Relaxed structures from a DFT study of Zr on Si's site at the 90° Shockley partial in Si (Fd-3m)

They can include metastable forms and reference structures, such as a clean host or a free molecule. Learned potentials proposed many of the starting structures, and made any amorphous part.

The defect in the dipole's cell (Si575Zr), relaxed in r2SCAN:
576
Lattice="18.8433 -18.9121 -0.0004 21.0148 18.9121 -0.0003 0 0 15.3992" pbc="T T T"
Si 16.454 -13.001 0.042
Si 23.086 -12.994 0.044
Si 18.669 -12.21 0.036
Si 25.258 -12.159 0.038
Si 11.927 -9.867 0.027
Si 7.478 -6.665 0.046
Si 9.707 -5.795 0.043
Si 30.713 5.765 0.04
Si 32.944 6.641 0.042
Si 28.497 9.845 0.027
Si 21.753 12.21 0.034
Si 17.329 13.014 0.028
Si 23.969 12.994 0.045
Si 21.014 -16.156 0.097
Si 16.552 -15.36 0.081
Si 9.698 -3.377 0.065
Si 31.768 -2.861 0.096
Si 5.07 -2.752 0.105
Si 35.355 2.741 0.09
Si 8.654 2.901 0.127
Si 30.704 3.342 0.052
Si 4.346 3.566 0.1
Si 17.222 15.363 0.07
Si 23.873 15.355 0.086
Si 19.405 16.161 0.081
Si 37.917 -0.397 0.157
Si 2.49 0.4 0.188
Si 35.638 0.385 0.192
Si 4.748 -0.395 0.257
Si 31.287 -0.595 0.527
Si 9.1 0.622 0.528
Si 11.367 0.633 1.423
Si 29.028 -0.617 1.463
Si 15.743 -0.393 1.695
Si 26.422 -3.595 1.825
Si 13.148 -3.475 1.823
Si 19.888 -3.544 1.838
Si 28.633 -2.903 1.805
Si 15.447 -2.74 1.822
Si 22.121 -2.74 1.835
Si 22.372 -0.388 1.791
Si 18.005 0.4 1.763
Si 24.614 0.41 1.764
Si 18.283 2.752 1.819
Si 24.957 2.751 1.841
Si 11.781 2.916 1.783
Si 13.994 3.606 1.803
Si 20.521 3.551 1.834
Si 14.053 5.947 1.842
Si 15.293 -9.845 1.926
Si 21.945 -9.848 1.919
Si 28.522 -9.795 1.87
Si 17.524 -9.059 1.917
Si 24.14 -9.041 1.911
Si 30.737 -6.785 1.868
Si 17.554 -6.696 1.878
Si 24.158 -6.698 1.874
Si 13.084 -5.858 1.877
Si 19.785 -5.904 1.873
Si 26.364 -5.931 1.855
Si 27.257 3.493 1.852
Si 20.629 5.909 1.868
Si 27.331 5.866 1.892
Si 16.253 6.73 1.857
Si 22.863 6.698 1.88
Si 9.689 6.801 1.862
Si 16.267 9.082 1.887
Si 22.897 9.06 1.916
Si 11.905 9.813 1.87
Si 25.131 9.841 1.928
Si 18.472 9.862 1.911
Si 18.432 12.215 1.948
Si 17.696 -16.149 2.011
Si 19.894 -15.355 2.011
Si 13.092 -13.026 1.973
Si 19.787 -12.999 1.967
Si 15.318 -12.216 1.961
Si 21.984 -12.202 1.962
Si 10.815 -9.035 1.953
Si 10.828 -6.628 1.956
Si 32.911 -5.963 1.953
Si 6.321 -5.894 1.977
Si 32.849 -3.634 2.01
Si 6.25 -3.52 2.014
Si 34.984 -2.76 2.017
Si 8.47 -2.652 2.026
Si 31.957 2.648 2.013
Si 5.447 2.767 2.033
Si 34.179 3.515 2.001
Si 7.574 3.662 2.04
Si 7.512 5.993 1.968
Si 29.595 6.618 1.953
Si 29.611 9.024 1.954
Si 25.109 12.212 1.962
Si 20.633 13.004 1.961
Si 20.526 15.36 2.001
Si 22.728 16.148 2.015
Si 1.404 -0.404 2.095
Si 39 0.401 2.079
Si 34.611 -0.416 2.168
Si 5.823 0.421 2.2
Si 8.099 -0.312 2.386
Si 32.331 0.318 2.37
Si 12.377 -0.302 3.42
Si 28.04 0.312 3.465
Si 25.745 -0.399 3.629
Si 14.67 0.411 3.595
Si 29.646 -3.743 3.75
Si 25.418 -2.743 3.74
Si 12.026 -2.646 3.74
Si 19.069 -0.396 3.704
Si 21.32 0.411 3.721
Si 14.998 2.758 3.721
Si 17.218 3.555 3.746
Si 10.777 3.761 3.735
Si 18.639 -9.844 3.846
Si 25.227 -9.824 3.84
Si 14.169 -9.052 3.847
Si 20.853 -9.05 3.839
Si 27.423 -9.048 3.797
Si 14.196 -6.67 3.808
Si 20.881 -6.691 3.801
Si 27.424 -6.729 3.782
Si 29.642 -6.048 3.781
Si 16.45 -5.903 3.797
Si 23.095 -5.889 3.795
Si 16.546 -3.539 3.755
Si 23.196 -3.533 3.759
Si 18.805 -2.749 3.758
Si 28.397 2.654 3.754
Si 21.602 2.761 3.761
Si 23.863 3.551 3.77
Si 17.316 5.917 3.782
Si 23.967 5.912 3.806
Si 10.782 6.066 3.776
Si 13 6.747 3.775
Si 19.537 6.702 3.796
Si 26.221 6.678 3.819
Si 13.001 9.067 3.797
Si 19.567 9.059 3.83
Si 21.784 9.848 3.845
Si 15.195 9.85 3.832
Si 21.017 -16.154 3.941
Si 16.561 -15.353 3.928
Si 16.46 -12.993 3.89
Si 23.088 -12.992 3.892
Si 18.674 -12.205 3.886
Si 25.259 -12.157 3.887
Si 11.931 -9.854 3.878
Si 7.476 -6.661 3.898
Si 9.707 -5.793 3.894
Si 9.698 -3.375 3.916
Si 5.071 -2.754 3.95
Si 35.363 2.753 3.937
Si 30.73 3.38 3.903
Si 4.348 3.567 3.946
Si 30.72 5.793 3.89
Si 32.952 6.659 3.892
Si 26.254 9.056 3.853
Si 28.495 9.852 3.878
Si 15.163 12.184 3.875
Si 21.753 12.208 3.879
Si 17.341 13.004 3.884
Si 23.97 12.992 3.892
Si 17.242 15.355 3.933
Si 23.874 15.352 3.93
Si 19.42 16.159 3.939
Si 31.774 -2.878 3.958
Si 37.949 -0.396 4.021
Si 2.502 0.402 4.014
Si 8.652 2.898 3.977
Si 4.754 -0.396 4.094
Si 35.685 0.396 4.069
Si 31.334 -0.604 4.364
Si 9.096 0.619 4.381
Si 29.079 -0.616 5.31
Si 11.363 0.632 5.275
Si 15.74 -0.392 5.548
Si 22.423 -0.387 5.628
Si 18 0.403 5.619
Si 24.693 0.4 5.586
Si 11.779 2.915 5.636
Si 28.522 -9.793 5.719
Si 30.735 -6.775 5.719
Si 17.559 -6.692 5.727
Si 24.165 -6.692 5.723
Si 13.084 -5.856 5.728
Si 19.791 -5.899 5.722
Si 26.371 -5.923 5.703
Si 26.434 -3.585 5.668
Si 13.147 -3.474 5.675
Si 19.897 -3.54 5.685
Si 28.65 -2.897 5.654
Si 15.446 -2.739 5.673
Si 22.133 -2.735 5.68
Si 24.976 2.747 5.684
Si 18.281 2.755 5.67
Si 27.277 3.48 5.686
Si 13.992 3.605 5.656
Si 20.519 3.553 5.689
Si 14.052 5.945 5.698
Si 20.627 5.912 5.721
Si 27.341 5.86 5.736
Si 16.255 6.722 5.718
Si 22.861 6.699 5.735
Si 9.688 6.803 5.712
Si 11.903 9.82 5.72
Si 13.1 -13.018 5.821
Si 19.795 -12.992 5.816
Si 15.326 -12.21 5.81
Si 21.991 -12.197 5.811
Si 15.298 -9.84 5.776
Si 21.95 -9.843 5.769
Si 17.529 -9.055 5.767
Si 10.816 -9.03 5.805
Si 24.145 -9.036 5.761
Si 10.828 -6.625 5.808
Si 32.914 -5.967 5.811
Si 6.319 -5.892 5.828
Si 7.511 5.994 5.819
Si 29.599 6.627 5.803
Si 29.611 9.03 5.805
Si 16.273 9.069 5.76
Si 22.896 9.063 5.769
Si 25.129 9.843 5.783
Si 18.477 9.853 5.762
Si 18.444 12.203 5.798
Si 25.106 12.214 5.816
Si 20.642 12.998 5.811
Si 17.713 -16.142 5.855
Si 19.906 -15.347 5.859
Si 32.854 -3.636 5.874
Si 6.247 -3.518 5.865
Si 34.991 -2.762 5.87
Si 8.467 -2.652 5.876
Si 1.451 -0.402 5.931
Si 39.076 0.416 5.905
Si 31.971 2.665 5.859
Si 5.444 2.767 5.883
Si 34.195 3.524 5.852
Si 7.571 3.662 5.889
Si 20.543 15.352 5.852
Si 22.74 16.146 5.863
Si 34.632 -0.416 6.027
Si 5.809 0.419 6.051
Si 8.09 -0.312 6.238
Si 32.344 0.332 6.212
Si 12.373 -0.304 7.271
Si 28.097 0.314 7.33
Si 14.664 0.41 7.446
Si 19.087 -0.396 7.546
Si 25.789 -0.403 7.485
Si 27.426 -9.042 7.647
Si 27.429 -6.722 7.632
Si 29.646 -6.035 7.636
Si 16.452 -5.902 7.647
Si 23.101 -5.885 7.644
Si 29.652 -3.728 7.607
Si 16.55 -3.538 7.603
Si 23.202 -3.529 7.606
Si 18.811 -2.748 7.605
Si 25.426 -2.741 7.586
Si 12.024 -2.647 7.591
Si 21.35 0.406 7.559
Si 28.42 2.657 7.596
Si 14.996 2.754 7.572
Si 21.612 2.758 7.609
Si 23.877 3.539 7.617
Si 17.216 3.55 7.599
Si 10.776 3.765 7.586
Si 17.319 5.909 7.638
Si 10.782 6.071 7.627
Si 19.536 6.704 7.65
Si 12.998 6.757 7.627
Si 16.47 -12.986 7.739
Si 23.088 -12.991 7.744
Si 18.683 -12.199 7.736
Si 25.26 -12.155 7.738
Si 11.934 -9.854 7.728
Si 18.644 -9.84 7.696
Si 25.229 -9.821 7.69
Si 14.172 -9.051 7.697
Si 20.857 -9.046 7.689
Si 7.475 -6.661 7.749
Si 14.198 -6.669 7.658
Si 20.886 -6.688 7.651
Si 9.706 -5.793 7.745
Si 30.728 5.796 7.736
Si 23.971 5.903 7.654
Si 26.227 6.664 7.668
Si 32.959 6.659 7.743
Si 26.256 9.048 7.704
Si 12.999 9.08 7.651
Si 19.568 9.062 7.686
Si 15.19 9.869 7.692
Si 21.785 9.851 7.698
Si 28.495 9.851 7.73
Si 15.155 12.211 7.748
Si 21.754 12.21 7.735
Si 17.348 12.991 7.727
Si 23.97 12.996 7.745
Si 21.016 -16.153 7.795
Si 16.581 -15.343 7.776
Si 9.696 -3.375 7.766
Si 31.789 -2.881 7.83
Si 5.071 -2.751 7.804
Si 38.039 -0.393 7.827
Si 35.825 0.422 7.838
Si 35.392 2.759 7.779
Si 8.651 2.9 7.828
Si 30.744 3.385 7.752
Si 4.347 3.568 7.798
Si 17.257 15.334 7.773
Si 23.875 15.356 7.786
Si 19.432 16.154 7.782
Si 2.491 0.401 7.881
Si 4.747 -0.394 7.955
Si 31.395 -0.592 8.226
Si 9.092 0.621 8.23
Si 11.36 0.632 9.125
Si 29.105 -0.633 9.202
Si 15.742 -0.394 9.393
Si 24.713 0.388 9.439
Si 26.43 -3.587 9.516
Si 13.147 -3.476 9.524
Si 19.899 -3.541 9.534
Si 28.644 -2.907 9.524
Si 15.447 -2.741 9.521
Si 22.138 -2.739 9.529
Si 22.432 -0.392 9.479
Si 18.003 0.4 9.459
Si 24.986 2.737 9.539
Si 18.283 2.75 9.519
Si 11.777 2.915 9.485
Si 27.293 3.458 9.531
Si 13.991 3.605 9.504
Si 20.521 3.551 9.533
Si 14.052 5.945 9.545
Si 15.297 -9.844 9.625
Si 21.95 -9.844 9.62
Si 28.525 -9.781 9.571
Si 17.528 -9.057 9.616
Si 24.145 -9.036 9.611
Si 17.558 -6.693 9.576
Si 24.165 -6.693 9.573
Si 30.739 -6.747 9.581
Si 13.084 -5.858 9.578
Si 19.791 -5.901 9.571
Si 26.371 -5.923 9.553
Si 27.343 5.845 9.589
Si 20.629 5.911 9.569
Si 29.596 6.619 9.646
Si 16.254 6.722 9.567
Si 22.863 6.698 9.581
Si 9.69 6.812 9.563
Si 16.273 9.07 9.608
Si 22.897 9.061 9.618
Si 11.904 9.842 9.574
Si 25.13 9.843 9.63
Si 18.475 9.859 9.616
Si 17.707 -16.146 9.712
Si 19.902 -15.351 9.713
Si 13.104 -13.032 9.668
Si 19.792 -12.995 9.668
Si 15.328 -12.216 9.659
Si 21.989 -12.198 9.663
Si 10.817 -9.034 9.654
Si 10.828 -6.627 9.658
Si 6.319 -5.891 9.68
Si 32.904 -5.899 9.678
Si 6.247 -3.517 9.717
Si 34.996 -2.805 9.699
Si 8.467 -2.651 9.727
Si 32.023 2.6 9.655
Si 5.445 2.77 9.735
Si 34.22 3.506 9.707
Si 7.572 3.666 9.74
Si 7.513 5.999 9.669
Si 29.612 9.028 9.656
Si 18.439 12.212 9.658
Si 25.107 12.214 9.665
Si 20.638 13.003 9.665
Si 20.539 15.358 9.708
Si 22.736 16.15 9.718
Si 32.798 -3.551 9.812
Si 1.423 -0.401 9.803
Si 34.897 -0.448 9.779
Si 39.03 0.406 9.793
Si 32.721 0.277 9.89
Si 5.812 0.422 9.905
Si 8.091 -0.312 10.089
Si 12.374 -0.303 11.119
Si 28.027 0.258 11.225
Si 14.668 0.409 11.293
Si 12.025 -2.647 11.44
Si 25.742 -0.454 11.366
Si 19.078 -0.399 11.39
Si 21.334 0.407 11.396
Si 14.997 2.755 11.42
Si 17.218 3.549 11.446
Si 10.776 3.764 11.435
Si 18.637 -9.848 11.547
Si 25.237 -9.81 11.54
Si 14.168 -9.06 11.546
Si 20.851 -9.054 11.539
Si 27.433 -9.018 11.497
Si 14.195 -6.676 11.507
Si 20.878 -6.696 11.501
Si 27.445 -6.691 11.484
Si 29.656 -5.963 11.488
Si 16.449 -5.907 11.496
Si 23.093 -5.899 11.495
Si 29.718 -3.637 11.473
Si 16.548 -3.542 11.452
Si 23.19 -3.545 11.461
Si 18.809 -2.752 11.453
Si 25.421 -2.788 11.452
Si 28.4 2.612 11.458
Si 21.608 2.757 11.454
Si 23.873 3.542 11.46
Si 17.32 5.908 11.486
Si 23.97 5.905 11.5
Si 10.782 6.07 11.475
Si 19.537 6.703 11.498
Si 26.226 6.667 11.512
Si 12.998 6.754 11.473
Si 26.256 9.049 11.55
Si 13 9.075 11.494
Si 19.568 9.061 11.536
Si 15.189 9.869 11.535
Si 21.785 9.85 11.546
Si 21.016 -16.152 11.647
Si 16.569 -15.357 11.632
Si 16.459 -12.999 11.593
Si 23.091 -12.987 11.594
Si 18.673 -12.207 11.587
Si 25.263 -12.147 11.587
Si 11.929 -9.865 11.577
Si 7.476 -6.662 11.599
Si 9.706 -5.793 11.594
Si 9.697 -3.375 11.616
Si 31.691 -2.399 11.596
Zr 30.785 0.473 11.596
Si 35.38 2.731 11.641
Si 30.779 3.355 11.588
Si 4.348 3.571 11.649
Si 30.721 5.787 11.578
Si 32.959 6.641 11.59
Si 28.495 9.849 11.58
Si 15.148 12.209 11.582
Si 21.753 12.211 11.585
Si 17.336 13.007 11.587
Si 23.97 12.995 11.595
Si 17.242 15.356 11.638
Si 23.873 15.356 11.637
Si 19.422 16.158 11.641
Si 5.07 -2.751 11.655
Si 37.97 -0.396 11.737
Si 2.491 0.402 11.737
Si 8.652 2.9 11.677
Si 4.747 -0.394 11.806
Si 35.713 0.382 11.79
Si 9.095 0.621 12.08
Si 11.363 0.632 12.974
Si 15.743 -0.394 13.242
Si 29.01 -0.606 13.263
Si 22.398 -0.394 13.317
Si 18.004 0.399 13.308
Si 24.657 0.396 13.29
Si 11.779 2.915 13.333
Si 28.524 -9.783 13.416
Si 30.733 -6.758 13.405
Si 17.552 -6.7 13.426
Si 24.157 -6.702 13.426
Si 13.084 -5.86 13.427
Si 19.785 -5.907 13.421
Si 26.361 -5.934 13.409
Si 26.427 -3.604 13.394
Si 13.148 -3.477 13.372
Si 19.891 -3.546 13.383
Si 32.758 -3.48 13.448
Si 28.63 -2.901 13.387
Si 15.447 -2.742 13.37
Si 22.127 -2.744 13.38
Si 18.283 2.75 13.367
Si 24.971 2.74 13.379
Si 27.277 3.462 13.394
Si 13.992 3.604 13.353
Si 20.521 3.551 13.382
Si 27.338 5.846 13.429
Si 14.053 5.944 13.392
Si 20.629 5.91 13.418
Si 16.255 6.721 13.414
Si 22.863 6.698 13.429
Si 9.689 6.811 13.41
Si 11.904 9.834 13.413
Si 13.08 -13.06 13.523
Si 19.789 -12.998 13.518
Si 15.309 -12.233 13.511
Si 21.986 -12.202 13.512
Si 15.287 -9.857 13.476
Si 21.945 -9.849 13.469
Si 17.519 -9.066 13.466
Si 10.816 -9.038 13.503
Si 24.14 -9.042 13.461
Si 10.828 -6.63 13.506
Si 6.319 -5.891 13.528
Si 32.872 -5.851 13.465
Si 34.175 3.47 13.544
Si 7.513 5.998 13.518
Si 29.597 6.604 13.505
Si 29.613 9.017 13.5
Si 16.272 9.069 13.451
Si 22.897 9.062 13.466
Si 25.13 9.842 13.478
Si 18.474 9.86 13.464
Si 18.437 12.213 13.504
Si 25.107 12.214 13.514
Si 20.637 13.002 13.515
Si 17.704 -16.148 13.567
Si 19.899 -15.352 13.564
Si 6.248 -3.518 13.567
Si 34.953 -2.752 13.553
Si 8.468 -2.651 13.577
Si 31.954 2.574 13.583
Si 5.445 2.769 13.585
Si 7.573 3.665 13.589
Si 20.535 15.357 13.558
Si 22.733 16.148 13.569
Si 1.424 -0.403 13.656
Si 34.528 -0.42 13.687
Si 39.034 0.407 13.653
Si 32.162 0.171 13.83
Si 5.812 0.421 13.755
Si 8.092 -0.312 13.939
Si 12.378 -0.304 14.968
Si 27.879 0.324 15.09
Si 14.67 0.409 15.142
Si 19.075 -0.398 15.242
Si 25.645 -0.409 15.231
Si 27.422 -9.05 15.347
Si 27.423 -6.733 15.335
Si 29.642 -6.057 15.334
Si 16.448 -5.907 15.346
Si 23.087 -5.897 15.345
Si 29.647 -3.756 15.314
Si 16.547 -3.542 15.302
Si 23.18 -3.543 15.314
Si 18.807 -2.751 15.304
Si 25.396 -2.758 15.3
Si 12.026 -2.647 15.289
Si 21.33 0.407 15.252
Si 28.361 2.645 15.329
Si 14.998 2.755 15.269
Si 21.606 2.757 15.304
Si 17.219 3.549 15.295
Si 23.869 3.544 15.311
Si 10.778 3.766 15.284
Si 17.32 5.908 15.333
Si 23.969 5.906 15.349
Si 10.783 6.072 15.322
Si 19.537 6.703 15.347
Si 13 6.756 15.32
Si 12.999 9.078 15.338
Si 18.634 -9.85 15.396
Si 25.226 -9.826 15.39
Si 14.165 -9.059 15.396
Si 20.848 -9.055 15.389
Si 14.194 -6.676 15.356
Si 20.875 -6.698 15.352
Si 26.226 6.666 15.361
Si 26.256 9.048 15.397
Si 19.568 9.061 15.383
Si 21.785 9.85 15.396
Si 15.182 9.891 15.363
Si 15.135 12.241 15.385
